Simulation summary

* K2NaBiO4 (I-4): DFT-r2SCAN closest Bi–O contact distance 2.01 Å, closest Na–O contact distance 2.26 Å, closest K–O contact distance 2.61 Å